Computed values

hybrid DFT (HSE06) run on C8H16CoO12 (space group P-1) finished: computed band gap = 2.87 eV